Calculated properties

When the homogeneous gas reaction SiH₂Cl₂ + SiF₂ → SiHCl₂SiHF₂ (bond insertion) is calculated with ωB97X-D3(BJ), the Hirshfeld charge on the less positive Si at the reaction site in the product is 0.27 e and the Hirshfeld charge on the more positive Si at the reaction site in the product is 0.42 e.
We ran ωB97X-D3(BJ) on the gas-phase reaction Si(CH3)3(NHSi(CH3)3) + cyclo[NHSiH2NHSiH2] → Si(CH3)3(NHSiH2NHSiH2NHSi(CH3)3) (second reactant: a molecular model of a silazane ring of two Si; surface modeled: silicon nitride) and found that its Hirshfeld charge on the less positive Si at the reaction site in the product is 0.40 e and its Hirshfeld charge on the more positive Si at the reaction site in the product is 0.42 e.
When the gas-phase reaction SiCl3(CH2CH2CH3) + Si(O)(OSiH3)2 → SiCl(OSiH3)2(OSiCl2(CH2CH2CH3)) (second reactant: a molecular model of a silanone, which is an Si=O; surface modeled: silica) is calculated with ωB97X-D3(BJ), the Hirshfeld charge on the less positive Si at the reaction site in the product is 0.43 e and the Hirshfeld charge on the more positive Si at the reaction site in the product is 0.56 e.